Simulation summary

Hf3Ti2S5Se5 (Cm) / HSE06+D3(BJ) / computed energy gap 0.69 eV
HfPt8 (I4/mmm, tetragonal), (100) face, thickness t = 12.6 Å / DFT-HSE06 / computed energy gap 0.00 eV
TaNi3Pd3Al (Fmm2) / SOGGA / computed energy gap 0.00 eV
CdZn2Te3 (Cmc21, orthorhombic), (100) face, thickness t = 6.6 Å / DFT-HSE06 / computed energy gap 2.96 eV
SrAgO2 (C2/m) / DFT-PBEsol / computed energy gap 0.67 eV
SrBiSe2F (P4/nmm, tetragonal) / r²SCAN+D3(BJ) / computed energy gap 0.86 eV
SmNi2Ge2 (I4/mmm, tetragonal), (100) face, thickness t = 4.1 Å / DFT-HSE06 / computed energy gap 0.00 eV
Rb2TiCl4Br2 (I4/mmm, tetragonal), (101) face, thickness t = 11.7 Å / HISS / computed energy gap 3.75 eV
Zr2V3IrGa2 (Imm2, orthorhombic) / optB88-vdW / computed energy gap 0.00 eV
Ga4Al2PSb2As3 (P1, triclinic) / HSE12s / computed energy gap 1.30 eV
Sr2GaSbP (P21/m, monoclinic), (100) face, thickness t = 13.9 Å / DFT-HSE06 / computed energy gap 0.00 eV
SrYCuSTe2 (Cmcm, orthorhombic) / DFT-HSE06 / computed energy gap 1.34 eV
In2GaSb3 (Imm2, orthorhombic), (010) face, thickness t = 20.3 Å / DFT (LDA) (remark: doubtful: the gap is so narrow that the bands may be crossed or inverted) / computed energy gap 0.11 eV
SbAs3Se8 (Cm, monoclinic) / HSE06+D3(BJ) / computed energy gap 1.00 eV
ScTi2Co3 (P4/mmm, tetragonal), (110) face, thickness t = 8.4 Å / DFT-PBEsol / computed energy gap 0.00 eV
YCu2Ga2 (P4/nmm, tetragonal) / DFT-HSE06 / computed energy gap 0.00 eV
Co3NiSe2S6 (C2/m, monoclinic) / rVV10 / computed energy gap 0.00 eV
CsCdBiBr6 (P312, trigonal), (11-20) face, thickness t = 10.9 Å / DFT-HSE06 / computed energy gap 4.03 eV
Tl4InI5, film, in (010) orientation,, approximately 10 Å thick, with Na on the outermost In sites / HISS / computed energy gap 2.73 eV
high-temperature BaSiO3, (001) face, thickness t = 18.7 Å / SCAN+rVV10 / computed energy gap 4.56 eV
YZrB4 (P6/mmm), (11-20) surface, 4.8 Å film / DFT-PBEsol / computed energy gap 0.00 eV
Sc5Ru4In (P4/mmm, tetragonal), (110) face, thickness t = 4.5 Å / DFT-r2SCAN / computed energy gap 0.00 eV
HfNbCN (P3m1, trigonal) / r²SCAN+SOC / computed energy gap 0.00 eV
BaLaAu2Sn2 (P-3m1, trigonal), (11-20) face, thickness t = 4.8 Å / DFT-HSE06 / computed energy gap 0.00 eV
Fr3KBr2Cl2 (Cmmm, orthorhombic) / DD-RSH-CAM / computed energy gap 7.11 eV
SbP (R3m, rhombohedral), 2D sheet, 3 monolayers / DFT (LDA) / computed energy gap 0.00 eV
ZnInAsSe (R3m, rhombohedral) / DFT-PBEsol (remark: doubtful: the gap is so narrow that the bands may be crossed or inverted) / computed energy gap 0.07 eV
GdScGe (I4/mmm), (100) surface, 8.4 Å film / DFT-r2SCAN / computed energy gap 0.00 eV
Hf4NbC2N3 (I4mm, tetragonal), (110) face, thickness t = 4.5 Å / DFT-HSE06 / computed energy gap 0.00 eV
IrB (Cmcm) / DFT-HSE06 / computed energy gap 0.00 eV
MgHf2S4 (C2/m, monoclinic), (001) face, thickness t = 16.4 Å / WC / computed energy gap 0.00 eV
ordered Sr0.8Ca0.2O (I4/m, tetragonal), (110) face, thickness t = 11.3 Å / vdW-DF / computed energy gap 2.59 eV